Within r2SCAN, Rh$_{2}$In$_{5}$ (C2/m) is found to have a states at the Fermi level of 0.28 per eV per atom.
Within r2SCAN, Sc3Rh2Au (P4/mmm) is found to have a states at the Fermi level of 0.44 per eV per atom.
LiBiW$_{2}$O$_{8}$ (P2/c) was studied in r2SCAN, where its electrons per atom (filled shells, Bi 6s) equals 1.8, its band centre from the valence band top (filled shells, Bi 6s) equals -8.41 eV, its electrons per atom (filled shells, Bi 6p) equals 1.1, its band centre from the valence band top (filled shells, Bi 6p) equals -4.94 eV, its electrons per atom (filled shells, W 5d) equals 3.1 and its band centre from the valence band top (filled shells, W 5d) equals -5.04 eV.
Na$_{2}$UZrN$_{4}$ (P2/m) was studied in r2SCAN, where its electron mass (along b) equals 1.3 m_e, its electron mass (at 9° from a) equals 2.4 m_e and its electron mass (at 9° from the normal to the ab plane) equals 9.3 m_e.
Within r2SCAN+rVV10, RbAmS$_{2}$ (R$\bar{3}$m) is found to have a volume of 28 Å³/atom.
ZnGaAlTe3Se (P1) was studied in r2SCAN+rVV10, where its electron mass (at 20° from the normal to the ac plane) equals 0.37 m_e, its electron mass (at 19° from [11−1]) equals 0.41 m_e and its electron mass (at 6° from [101]) equals 0.58 m_e.
RuHfLi4O6 (C2, #5) was studied in r2SCAN, where its quadrupole coupling size (Ru) equals 231 MHz and its highest NQR line (Ru) equals 68.9 MHz.
Within r2SCAN, CaZnF$_{4}$ (P2$_{1}$/c) is found to have a mean Bader basin volume (Ca) of 11.5 Å³, a mean Bader basin volume (Zn) of 8.9 Å³ and a mean Bader basin volume (F) of 13.5 Å³.
Within r2SCAN, BaCo$_{2}$In$_{3}$ (Cmcm) is found to have a states at the Fermi level per eV per atom of its element (Ba 5d) of 0.53, a states at the Fermi level per eV per atom of its element (Co 3d) of 0.76, a states at the Fermi level per eV per atom of its element (In 5s) of 0.031 and a states at the Fermi level per eV per atom of its element (In 5p) of 0.36.
Within r2SCAN+rVV10, the 119Sn Mössbauer resonance in Sn(SCN)F (Pnma) is found to have an isomer shift against CaSnO3 or SnO2 (Sn) of 3.70 mm/s, a quadrupole splitting (Sn) of 1.67 mm/s, a field gradient Vzz (Sn) of -20.0 ×10²¹ V/m² and a field gradient's asymmetry (Sn) of 0.25.
CaLaCuSn (F$\bar{4}$3m) was studied in r2SCAN, where its interband ε2 (3 eV) equals 8.5 and its interband ε2 (5 eV) equals 6.1.
ZrRhIrGa (I-4m2) was studied in r2SCAN, where its absorption of a small sphere in water (400 to 700 nm) equals 11 μm²/μm³ and its absorption of a small sphere in water (700 to 1350 nm) equals 3.8 μm²/μm³.